{"formula": "CrNiSe₂", "sg": "P3̄m1", "case": "at 2.5 GPa", "xc": "PBE", "density of states within about 0.2 eV of the Fermi energy [states/eV per atom]": 0.587, "Fermi velocity averaged over the Fermi surface [10⁵ m/s]": 3.204, "spin polarization P close to the Fermi level [%]": 54.71, "maximum local spin moment [μ_B]": 2.737}
{"formula": "ZrTaSi", "sg": "Pnma", "xc": "MACE-MPA-0 (machine-learned potential)", "E_f [eV/atom]": -0.74}
{"formula": "GaN", "case": "sheet", "xc": "HSE06@PBE", "E_vac − E_VBM [eV]": 6.20}
{"formula": "wurtzite zinc(II) sulfide", "sg": "P6₃mc", "case": "-2.4% biaxial strain in the (0001) plane, other dimensions held", "xc": "WC", "strain energy per atom [meV/atom]": 12.60, "average in-plane normal stress (+ tensile, − compressive) [GPa]": -4.483}